When HfTi2Ir3 (P4/mmm) is calculated with r2SCAN, the states at the Fermi level per eV per atom of its element (Hf 5d) is 0.71, the states at the Fermi level per eV per atom of its element (Ti 3d) is 1.07 and the states at the Fermi level per eV per atom of its element (Ir 5d) is 0.27.

We ran r2SCAN on FePd4Au5 (C2/m) and found that its states at the Fermi level per eV per atom of its element (Fe 3d) is 1.26, its states at the Fermi level per eV per atom of its element (Pd 4d) is 0.48 and its states at the Fermi level per eV per atom of its element (Au 5d) is 0.12.

We ran r2SCAN on ScPd4CuGa2 (P4/mmm) and found that its states at the Fermi level per eV per atom of its element (Sc 3d) is 0.56, its states at the Fermi level per eV per atom of its element (Pd 4d) is 0.28, its states at the Fermi level per eV per atom of its element (Cu 3d) is 0.18, its states at the Fermi level per eV per atom of its element (Ga 4s) is 0.079 and its states at the Fermi level per eV per atom of its element (Ga 4p) is 0.56.

We ran r2SCAN+rVV10 on Y2Sc2BiSb (I4mm) and found that its states at the Fermi level per eV per atom of its element (Y 4d) is 1.10, its states at the Fermi level per eV per atom of its element (Sc 3d) is 1.02, its states at the Fermi level per eV per atom of its element (Bi 6s) is 0.005, its states at the Fermi level per eV per atom of its element (Bi 6p) is 0.059, its states at the Fermi level per eV per atom of its element (Sb 5s) is 0.006 and its states at the Fermi level per eV per atom of its element (Sb 5p) is 0.058.